First-principles data

PET-OMat-S (machine-learned potential) gives InGaAs2 (P3m1) a GH of 28.56 GPa, a Young's modulus (Voigt–Reuss–Hill average) of 71.80 GPa, a stiffness matrix element C11 of 88.19 GPa, a stiffness matrix element C12 of 34.37 GPa, a stiffness matrix element C13 of 21.77 GPa and a stiffness matrix element C33 of 111.3 GPa.